ZrHf3Se8, isolated sheet, in-plane strain: +1.5%, biaxial by PBE0@PBE => electron affinity 4.28 eV
Sn2Ge2S3Te, sheet by HSE06@PBE (remark: doubtful) => electron affinity 4.08 eV
GaInSe2, isolated sheet by r2SCAN (remark: doubtful) => electron affinity 4.09 eV
stannous oxide, isolated sheet by PBE => electron affinity 2.70 eV
LaOBiS2, sheet, +1% biaxial strain in its plane by PBEsol => electron affinity 4.55 eV
Ba3SO6, sheet by LDA => electron affinity 1.74 eV
InOCl, sheet by HSE06 => electron affinity 4.74 eV
Mg2SnBr6, sheet, +1.6% biaxial strain in its plane by PBEsol => electron affinity 3.51 eV
HfSeTe, isolated sheet, in-plane strain: +3%, biaxial by HSE06 (remark: doubtful) => electron affinity 4.48 eV
Ge2NBr, isolated sheet, lattice parameters set to Ge2NI values by PBE => electron affinity 4.16 eV
ZrPtSSe3, isolated sheet, in-plane strain: -0.75%, biaxial by PBE (remark: doubtful) => electron affinity 4.81 eV
bismuth(III) selenide, isolated sheet by HSE06@PBE => electron affinity 4.21 eV
ScTeCl, isolated sheet, uniaxially strained in-plane by +3.6%, normal to a shortest lattice vector, remaining dimensions unchanged by r2SCAN => electron affinity 4.87 eV
HfSTe, sheet, -1% biaxial strain in its plane by r2SCAN => electron affinity 4.66 eV
SnSSe, sheet, -0.75% uniaxial strain in its plane, at right angles to a shortest lattice vector by PBEsol+D3(BJ) (remark: doubtful) => electron affinity 5.54 eV
GaSe, sheet by r2SCAN => electron affinity 3.58 eV
antimony sulfide, isolated sheet by HSE06 => electron affinity 4.94 eV
ZrTi2SnS8, sheet by PW91 => electron affinity 5.87 eV
Sn2GeSe6, isolated sheet by LDA => electron affinity 5.58 eV
GaS, sheet by LDA => electron affinity 3.73 eV
BiSnSbTe4, isolated sheet, uniaxial ΔL/L_0 = +2% along the in-plane direction orthogonal to a shortest lattice vector by PBE => electron affinity 4.48 eV
chromium(III) bromide, isolated sheet, in-plane strain: +0.5%, biaxial by PBE => electron affinity 4.78 eV
PbO, sheet, +1% uniaxial strain along a shortest lattice vector by PBEsol => electron affinity 2.21 eV
Nb2InScS4Se4, isolated sheet, in-plane strain: +2%, biaxial by r2SCAN (remark: doubtful) => electron affinity 5.56 eV